Simulation summary

## hcp lead
SCAN results
average DOS within approximately ±0.2 eV of the Fermi level: 0.559 states/eV per atom

## Ta$_{2}$Nb$_{3}$CN$_{4}$ in I4/mmm, (110) facet, 8.8 Å thin film
GGA-PBE results
average DOS within approximately ±0.2 eV of the Fermi level: 0.469 states/eV per atom

## TiSn$_{2}$Se$_{6}$ in R$\bar{3}$, ultrathin sheet, 2 layers thick
DFT-LDA results
remark: doubtful: the cells may differ in a second way, such as a distortion that only some of them made, so their differences needn't come from the stated change
average DOS within approximately ±0.2 eV of the Fermi level: 0.334 states/eV per atom

## PdZnAl$_{4}$ in I422, (100) facet, 9.3 Å thin film
WC results
remark: doubtful
average DOS within approximately ±0.2 eV of the Fermi level: 0.330 states/eV per atom